LDA gives MgGeZnO$_3$ in P3m1, trigonal (remark: doubtful: it includes the strain energy of another functional's geometry) a formation energy of -1.85 eV per atom.

PET-OMat-S (machine-learned potential) gives CrAs in P6$_3$/mmc, hexagonal a formation energy of -0.16 eV per atom.

PET-OMat-S (machine-learned potential) gives AuTaN$_2$ in R$\bar{3}$m, rhombohedral a formation energy of -0.50 eV per atom.

SevenNet-l3i5 (machine-learned potential) gives LuFe$_6$Ge$_3$Si$_3$ in P$\bar{6}$m2, hexagonal a formation energy of -0.43 eV per atom.